Relaxed structures from a DFT study of Cu on Al's site at the Al core of the 30° Shockley partial in AlSb (F-43m)

They can include metastable forms and reference structures, such as a clean host or a free molecule. Learned potentials proposed many of the starting structures, and made any amorphous part.

The defect in the dipole's cell (Al287CuSb288, charge -2), relaxed in r2SCAN:
576
Lattice="23.3494 -21.4254 1.0394 22.1577 21.4254 -0.9375 0 0 17.4789" pbc="T T T"
Sb 13.609 10.259 -0.401
Al 16.151 11.142 -0.26
Al 31.293 11.137 -0.331
Sb 18.733 6.684 -0.211
Sb 26.313 6.663 -0.181
Al 21.264 7.563 -0.177
Al 28.828 7.55 -0.241
Sb 21.23 10.238 -0.19
Sb 28.789 10.225 -0.243
Al 23.755 11.123 -0.186
Sb 16.176 13.82 -0.234
Al 18.712 14.702 -0.154
Al 26.271 14.69 -0.18
Al 18.807 4.012 -0.14
Al 26.398 3.987 -0.124
Sb 23.754 13.8 -0.146
Sb 18.783 17.378 -0.065
Sb 26.297 17.367 -0.096
Al 24.015 0.426 0.035
Al 16.577 0.458 0.046
Al 21.318 18.282 -0.036
Sb 14.12 -0.486 0.135
Sb 34.435 -3.868 0.312
Al 14.143 -3.169 0.298
Al 11.684 -6.869 0.499
Al 34.457 -6.531 0.535
Sb 11.712 -4.237 0.507
Sb 9.134 -7.631 0.641
Al 6.641 -3.147 0.772
Al 36.951 -3.118 0.932
Sb 6.696 -0.453 0.932
Al 4.245 0.49 1.045
Sb 44.892 -0.461 1.167
Al 42.385 0.44 1.23
Sb 4.607 3.147 1.319
Sb 37.189 -0.438 1.376
Al 7.175 4.022 1.393
Sb 7.238 6.7 1.493
Al 37.569 4.065 1.615
Sb 37.614 6.732 1.655
Al 9.79 7.566 1.7
Sb 12.442 3.078 1.824
Sb 35.065 3.246 1.802
Al 32.584 7.614 1.803
Sb 32.565 10.277 1.831
Al 12.349 11.186 1.765
Sb 14.913 6.685 1.867
Sb 30.092 6.677 1.938
Sb 17.43 10.248 1.936
Sb 10.437 -0.667 1.996
Al 14.972 4.009 1.951
Al 30.167 3.995 1.991
Sb 22.53 6.669 2.016
Al 17.451 7.572 1.96
Al 25.053 7.552 2.005
Sb 25.014 10.228 1.995
Al 19.963 11.132 1.993
Al 27.531 11.113 1.951
Sb 19.977 13.809 2.032
Sb 27.52 13.787 1.986
Al 22.503 14.7 2.05
Sb 32.735 -0.472 2.084
Sb 20.082 3.113 2.067
Sb 27.66 3.098 2.065
Al 22.608 3.994 2.079
Sb 22.558 17.377 2.142
Al 25.079 18.285 2.117
Sb 25.314 -0.461 2.216
Al 20.246 0.443 2.241
Al 27.838 0.419 2.157
Sb 17.735 -0.451 2.291
Al 12.822 0.452 2.252
Sb 20.394 -18.302 2.396
Al 22.91 -17.391 2.359
Sb 22.989 -14.715 2.441
Al 22.992 -6.687 2.446
Sb 22.928 -4.014 2.377
Al 17.88 -3.124 2.403
Al 25.456 -3.134 2.375
Al 17.964 -13.811 2.506
Al 25.516 -13.817 2.45
Sb 17.974 -11.139 2.533
Sb 25.548 -11.141 2.48
Al 20.49 -10.25 2.483
Al 28.083 -10.245 2.525
Sb 20.47 -7.576 2.465
Sb 28.082 -7.571 2.493
Al 15.42 -6.708 2.55
Sb 15.377 -4.032 2.498
Sb 30.582 -3.997 2.456
Al 33.142 -3.107 2.473
Al 30.623 -6.668 2.564
Al 10.399 -3.282 2.619
Al 35.043 0.696 2.603
Sb 33.168 -11.167 2.685
Al 12.933 -10.293 2.675
Sb 12.92 -7.627 2.711
Sb 35.718 -7.553 2.738
Al 7.872 -6.755 2.84
Sb 7.885 -4.09 2.905
Al 38.262 -6.698 2.989
Al 8.162 0.463 3.002
Sb 38.329 -4.022 3.077
Al 40.88 -3.15 3.176
Sb 3.077 -0.457 3.238
Al 0.581 0.458 3.301
Sb 41.146 -0.477 3.402
Al 38.639 0.385 3.499
Sb 8.501 3.089 3.561
Sb 38.796 3.091 3.751
Al 11.079 3.92 3.942
Sb 11.076 6.622 3.916
Al 36.361 7.6 3.86
Al 33.866 4.163 3.999
Sb 33.824 6.808 3.994
Al 13.614 7.558 4.031
Sb 13.615 10.248 3.975
Al 31.307 11.137 4.036
Al 28.835 7.565 4.126
Sb 28.795 10.24 4.126
Al 16.153 11.139 4.114
Sb 16.176 13.82 4.147
Sb 16.259 3.112 4.176
Sb 31.423 3.094 4.167
Al 18.797 4 4.233
Al 26.397 3.989 4.242
Sb 18.727 6.675 4.159
Sb 26.321 6.667 4.187
Al 21.259 7.559 4.194
Sb 21.232 10.236 4.178
Al 23.757 11.125 4.184
Sb 23.767 13.804 4.221
Al 18.713 14.7 4.223
Al 26.287 14.699 4.188
Al 31.537 0.388 4.3
Sb 23.881 3.104 4.273
Sb 18.775 17.376 4.324
Sb 26.342 17.38 4.269
Al 21.306 18.281 4.343
Sb 21.543 -0.455 4.415
Sb 29.027 -0.467 4.402
Al 16.412 0.449 4.443
Al 24.053 0.432 4.391
Sb 24.161 -18.288 4.538
Al 19.135 -17.406 4.598
Al 26.696 -17.379 4.552
Sb 26.78 -14.704 4.639
Al 21.725 -13.823 4.634
Sb 24.263 -7.576 4.641
Sb 19.149 -4.019 4.585
Sb 26.741 -4.019 4.584
Al 21.663 -3.127 4.552
Al 29.281 -3.132 4.611
Sb 13.88 -0.468 4.562
Sb 19.209 -14.724 4.674
Al 29.32 -13.811 4.707
Sb 21.75 -11.144 4.665
Sb 29.363 -11.131 4.726
Al 16.716 -10.259 4.73
Al 24.275 -10.251 4.661
Sb 16.696 -7.588 4.719
Al 19.208 -6.693 4.652
Al 26.798 -6.691 4.664
Al 14.098 -3.139 4.672
Sb 14.211 -11.166 4.827
Al 31.906 -10.234 4.847
Sb 31.923 -7.545 4.785
Sb 34.485 -3.905 4.779
Al 11.624 -6.697 4.877
Al 34.465 -6.605 4.891
Sb 11.59 -3.998 4.892
Sb 9.128 -7.618 5.011
Al 6.708 -3.152 5.136
Sb 6.974 -0.469 5.242
Al 35.109 0.704 5.221
Al 37.063 -3.115 5.266
Al 4.443 0.46 5.376
Sb 44.818 -0.461 5.564
Al 42.314 0.444 5.641
Sb 37.427 -0.482 5.719
Sb 4.637 3.132 5.679
Al 7.194 4.013 5.743
Sb 7.249 6.694 5.851
Al 37.599 4.069 5.956
Sb 37.624 6.735 6.025
Sb 35.111 3.225 6.131
Al 9.797 7.561 6.064
Al 12.349 11.182 6.133
Sb 12.4 3.05 6.218
Sb 14.903 6.66 6.242
Al 32.578 7.622 6.205
Sb 32.562 10.283 6.213
Al 14.95 3.98 6.33
Al 30.157 3.995 6.337
Sb 30.087 6.676 6.304
Al 17.443 7.558 6.33
Sb 17.43 10.236 6.306
Al 27.529 11.112 6.321
Sb 20.087 3.113 6.434
Sb 27.649 3.099 6.436
Al 22.611 3.995 6.448
Sb 22.531 6.669 6.384
Al 25.054 7.552 6.371
Sb 25.012 10.227 6.364
Al 19.964 11.124 6.362
Sb 19.984 13.801 6.399
Sb 27.514 13.783 6.362
Al 22.51 14.698 6.415
Sb 32.957 -0.4 6.464
Sb 22.573 17.375 6.501
Al 25.092 18.289 6.471
Sb 17.763 -0.456 6.592
Sb 25.28 -0.465 6.609
Al 20.266 0.444 6.574
Al 27.788 0.422 6.579
Al 22.9 -17.389 6.733
Sb 20.379 -18.299 6.771
Sb 22.984 -14.712 6.813
Al 25.511 -13.809 6.823
Sb 20.47 -7.574 6.841
Al 22.993 -6.688 6.821
Sb 15.377 -4.039 6.839
Sb 22.931 -4.015 6.751
Sb 30.597 -3.982 6.845
Al 17.879 -3.128 6.757
Al 25.46 -3.135 6.754
Al 12.666 0.432 6.804
Al 17.972 -13.808 6.874
Sb 17.976 -11.136 6.908
Sb 25.549 -11.132 6.851
Al 20.493 -10.248 6.856
Al 28.086 -10.24 6.901
Sb 28.089 -7.562 6.868
Al 15.424 -6.713 6.904
Al 30.632 -6.663 6.949
Al 33.14 -3.051 6.893
Al 12.932 -10.297 7.01
Sb 12.922 -7.634 7.005
Sb 33.169 -11.171 7.058
Sb 35.713 -7.551 7.12
Al 7.866 -6.765 7.22
Al 10.373 -3.277 7.194
Sb 7.862 -4.104 7.312
Al 38.259 -6.694 7.369
Sb 38.305 -4.014 7.481
Sb 3.124 -0.45 7.531
Al 40.861 -3.138 7.558
Al 0.621 0.46 7.619
Al 8.002 0.491 7.558
Sb 10.369 -0.659 7.81
Sb 41.052 -0.459 7.825
Al 38.537 0.46 7.973
Sb 8.462 3.12 7.953
Sb 38.779 3.139 8.139
Al 36.358 7.608 8.228
Al 11.056 3.935 8.324
Al 33.867 4.047 8.349
Sb 11.066 6.632 8.29
Sb 13.615 10.247 8.341
Sb 33.849 6.723 8.352
Al 13.609 7.558 8.398
Al 31.292 11.137 8.408
Sb 16.28 3.113 8.545
Sb 31.392 3.123 8.532
Sb 18.734 6.683 8.53
Al 28.826 7.553 8.497
Sb 28.788 10.227 8.495
Al 16.155 11.135 8.479
Sb 16.184 13.813 8.512
Al 31.629 0.453 8.63
Sb 23.876 3.101 8.645
Al 18.807 4.011 8.6
Al 26.395 3.987 8.62
Sb 26.311 6.664 8.558
Al 21.264 7.563 8.564
Sb 21.231 10.237 8.551
Al 23.755 11.123 8.555
Sb 23.755 13.8 8.595
Al 18.72 14.699 8.585
Al 26.272 14.691 8.561
Sb 26.299 17.368 8.645
Sb 29.109 -0.454 8.747
Sb 18.795 17.375 8.679
Al 21.328 18.282 8.703
Sb 21.493 -0.454 8.796
Al 24.011 0.427 8.778
Al 16.576 0.457 8.786
Sb 24.172 -18.288 8.898
Al 26.707 -17.382 8.908
Al 21.65 -3.126 8.921
Sb 14.119 -0.487 8.875
Al 19.135 -17.4 8.978
Sb 19.208 -14.719 9.047
Sb 26.784 -14.706 9
Al 21.725 -13.821 9.007
Sb 21.754 -11.143 9.036
Al 24.279 -10.248 9.035
Sb 24.27 -7.573 9.011
Al 19.195 -6.69 9.023
Al 26.804 -6.684 9.042
Sb 19.133 -4.015 8.955
Sb 26.754 -4.009 8.958
Al 14.141 -3.169 9.038
Al 29.297 -3.123 9.013
Al 29.326 -13.822 9.071
Sb 29.363 -11.139 9.096
Al 16.704 -10.258 9.1
Sb 16.679 -7.584 9.091
Sb 14.188 -11.143 9.196
Al 31.904 -10.239 9.22
Sb 31.915 -7.548 9.168
Al 11.683 -6.869 9.239
Sb 11.711 -4.238 9.247
Sb 34.457 -3.903 9.169
Al 34.454 -6.602 9.275
Sb 9.133 -7.631 9.381
Al 6.643 -3.147 9.513
Al 37.016 -3.074 9.667
Sb 6.696 -0.453 9.673
Al 4.246 0.49 9.786
Sb 44.895 -0.461 9.908
Al 42.388 0.441 9.979
Sb 37.183 -0.409 10.116
Sb 4.606 3.147 10.059
Al 7.174 4.021 10.133
Sb 7.237 6.699 10.234
Al 37.568 4.067 10.359
Sb 37.615 6.733 10.396
Al 9.79 7.564 10.441
Sb 35.065 3.246 10.55
Al 32.585 7.614 10.543
Al 12.348 11.185 10.498
Sb 12.441 3.078 10.565
Sb 14.913 6.684 10.609
Sb 32.565 10.278 10.569
Sb 10.437 -0.667 10.737
Al 14.972 4.009 10.692
Al 30.165 4 10.742
Sb 30.091 6.679 10.671
Al 17.45 7.572 10.7
Al 25.052 7.553 10.745
Sb 17.429 10.248 10.679
Sb 25.013 10.228 10.735
Al 19.962 11.132 10.733
Al 27.531 11.114 10.69
Sb 27.52 13.787 10.727
Sb 20.081 3.113 10.807
Sb 27.658 3.097 10.806
Al 22.607 3.994 10.82
Sb 22.53 6.669 10.756
Sb 19.976 13.809 10.775
Al 22.502 14.7 10.79
Sb 32.738 -0.471 10.874
Al 27.832 0.419 10.934
Sb 22.558 17.376 10.884
Al 25.079 18.284 10.858
Sb 17.734 -0.45 11.03
Sb 25.31 -0.462 10.956
Al 20.245 0.444 10.982
Al 12.822 0.451 10.992
Sb 20.395 -18.301 11.137
Al 22.911 -17.391 11.099
Sb 22.931 -4.014 11.111
Al 17.879 -3.124 11.142
Al 25.461 -3.134 11.126
Sb 22.989 -14.714 11.181
Al 17.965 -13.811 11.246
Al 25.516 -13.817 11.191
Sb 25.548 -11.141 11.222
Al 20.491 -10.249 11.223
Sb 20.47 -7.575 11.203
Sb 28.081 -7.57 11.243
Al 22.993 -6.687 11.187
Sb 15.377 -4.032 11.237
Sb 30.584 -3.993 11.244
Sb 17.974 -11.138 11.272
Al 28.082 -10.245 11.272
Al 15.419 -6.708 11.288
Al 30.621 -6.666 11.339
Al 33.143 -3.098 11.342
Sb 33.166 -11.168 11.434
Al 12.933 -10.293 11.414
Sb 12.92 -7.628 11.449
Al 10.399 -3.282 11.359
Al 35.042 0.71 11.393
Sb 35.711 -7.555 11.492
Al 7.872 -6.755 11.581
Sb 7.885 -4.09 11.646
Al 38.255 -6.693 11.722
Al 8.162 0.464 11.742
Sb 38.318 -4.019 11.827
Al 40.872 -3.151 11.908
Sb 3.076 -0.457 11.978
Al 0.579 0.458 12.043
Sb 41.136 -0.478 12.141
Al 38.628 0.385 12.263
Sb 8.5 3.09 12.301
Sb 38.793 3.093 12.495
Al 36.361 7.603 12.601
Al 11.079 3.923 12.682
Al 33.859 4.166 12.746
Sb 11.075 6.625 12.656
Sb 33.825 6.811 12.733
Sb 13.608 10.257 12.715
Al 13.611 7.566 12.769
Al 31.308 11.137 12.775
Sb 16.259 3.114 12.918
Sb 31.419 3.097 12.906
Sb 18.727 6.676 12.9
Sb 26.322 6.667 12.926
Al 21.259 7.56 12.934
Al 28.836 7.564 12.864
Sb 21.231 10.237 12.919
Sb 28.796 10.239 12.864
Al 16.147 11.147 12.851
Al 23.756 11.125 12.924
Sb 16.165 13.827 12.885
Al 26.285 14.698 12.929
Sb 23.882 3.104 13.012
Al 18.797 4.001 12.974
Al 26.399 3.988 12.986
Sb 23.765 13.804 12.962
Al 18.702 14.703 12.96
Sb 26.34 17.379 13.011
Sb 29.039 -0.481 13.15
Al 24.054 0.43 13.136
Al 31.553 0.393 13.116
Sb 18.764 17.379 13.062
Al 21.296 18.28 13.081
Sb 21.543 -0.455 13.154
Al 16.412 0.45 13.183
Sb 24.16 -18.289 13.278
Al 19.131 -17.407 13.339
Al 26.695 -17.38 13.292
Sb 19.151 -4.019 13.322
Sb 26.743 -4.016 13.325
Al 21.665 -3.127 13.289
Sb 13.881 -0.467 13.302
Sb 19.208 -14.724 13.414
Sb 26.778 -14.705 13.38
Al 21.724 -13.824 13.374
Al 29.318 -13.809 13.448
Sb 21.747 -11.146 13.405
Al 24.272 -10.252 13.403
Sb 24.26 -7.578 13.38
Al 19.209 -6.692 13.391
Al 26.792 -6.688 13.416
Al 29.295 -3.153 13.441
Al 14.099 -3.138 13.412
Sb 29.362 -11.13 13.469
Al 16.717 -10.258 13.469
Sb 16.697 -7.586 13.457
Sb 31.926 -7.531 13.547
Sb 14.212 -11.164 13.566
Al 31.902 -10.215 13.59
Al 11.625 -6.697 13.617
Al 34.458 -6.531 13.623
Sb 11.591 -3.998 13.631
Sb 34.411 -3.865 13.629
Sb 9.129 -7.618 13.75
Al 6.707 -3.152 13.877
Al 36.985 -3.125 13.997
Sb 6.973 -0.469 13.982
Al 35.045 0.692 14.016
Al 4.442 0.46 14.116
Sb 44.81 -0.462 14.303
Al 42.304 0.441 14.382
Sb 4.636 3.132 14.418
Sb 37.391 -0.486 14.457
Al 7.193 4.015 14.482
Sb 7.249 6.696 14.59
Al 37.593 4.075 14.698
Sb 37.626 6.74 14.766
Al 9.795 7.571 14.802
Sb 35.111 3.23 14.872
Al 32.579 7.623 14.945
Al 12.343 11.209 14.87
Sb 12.4 3.053 14.957
Sb 14.9 6.668 14.982
Sb 30.086 6.681 15.043
Sb 17.425 10.241 15.044
Sb 32.564 10.284 14.953
Al 14.949 3.986 15.07
Al 30.158 4 15.076
Sb 22.533 6.669 15.123
Al 17.44 7.564 15.07
Al 25.055 7.551 15.111
Sb 25.013 10.226 15.104
Al 19.959 11.127 15.101
Al 27.53 11.109 15.061
Sb 19.977 13.804 15.137
Sb 27.514 13.781 15.102
Sb 32.955 -0.534 15.18
Sb 20.088 3.113 15.174
Sb 27.652 3.098 15.174
Al 22.613 3.994 15.187
Al 22.503 14.698 15.154
Sb 22.565 17.376 15.24
Al 25.086 18.289 15.211
Sb 17.765 -0.456 15.332
Sb 25.285 -0.466 15.348
Al 20.268 0.443 15.314
Al 27.799 0.418 15.318
Sb 20.375 -18.302 15.511
Al 22.895 -17.393 15.473
Sb 22.927 -4.015 15.489
Al 17.882 -3.128 15.496
Al 25.456 -3.139 15.491
Al 12.666 0.434 15.544
Sb 22.979 -14.716 15.552
Al 17.972 -13.805 15.613
Al 25.505 -13.813 15.562
Sb 17.977 -11.133 15.647
Sb 25.544 -11.139 15.59
Al 20.493 -10.247 15.596
Al 28.077 -10.237 15.64
Sb 20.469 -7.574 15.58
Sb 28.089 -7.568 15.606
Al 15.426 -6.712 15.643
Al 22.991 -6.688 15.56
Sb 15.38 -4.038 15.578
Sb 30.713 -3.936 15.587
Al 12.933 -10.296 15.749
Sb 12.924 -7.632 15.744
Al 30.609 -6.585 15.686
Cu 33.127 -3.064 15.665
Sb 33.169 -11.164 15.796
Sb 35.694 -7.53 15.855
Al 10.373 -3.277 15.934
Al 7.867 -6.766 15.959
Al 38.237 -6.679 16.103
Sb 7.863 -4.104 16.052
Sb 38.279 -4.003 16.212
Al 40.833 -3.141 16.293
Sb 3.12 -0.451 16.27
Al 8.002 0.492 16.297
Al 0.618 0.458 16.357
Sb 10.369 -0.659 16.549
Sb 41.038 -0.461 16.562
Al 38.518 0.453 16.698
Sb 8.462 3.121 16.692
Sb 38.775 3.134 16.875
Sb 11.066 6.636 17.028
Al 36.358 7.61 16.967
Al 11.056 3.939 17.063
Al 33.858 4.049 17.08
Sb 33.85 6.725 17.093
Al 13.606 7.569 17.138
Al 31.656 0.443 17.271
Sb 16.28 3.115 17.283
Sb 31.387 3.12 17.267
Sb 23.878 3.101 17.385
Sb 21.496 -0.454 17.536
Sb 29.128 -0.466 17.474
Sb 24.17 -18.289 17.637
Al 26.705 -17.382 17.647
Al 19.129 -17.403 17.717
Sb 26.783 -14.706 17.739
Al 21.723 -13.823 17.746
Sb 19.134 -4.014 17.695
Sb 26.744 -4.01 17.696
Al 29.298 -3.151 17.665
Al 21.651 -3.126 17.66
Sb 19.206 -14.721 17.786
Al 29.325 -13.818 17.81
Sb 21.751 -11.146 17.775
Sb 29.365 -11.136 17.831
Al 16.705 -10.257 17.84
Al 24.275 -10.25 17.772
Sb 16.68 -7.582 17.832
Sb 24.266 -7.576 17.75
Al 19.196 -6.689 17.763
Al 26.798 -6.682 17.768
Sb 14.189 -11.141 17.937
Sb 31.927 -7.531 17.882
Al 31.904 -10.216 17.953
